First-principles data

r2SCAN gives the (010) surface plane of YSc2N3 (C2/m, no. 12) (9.9 Å thick) an E_surf of 2.3 J/m².